Computed values

Crystal, Symmetry, Theory, ΔEf [eV per atom]
CaAg2Bi2, "Cmcm, orthorhombic", r2SCAN+rVV10, -0.34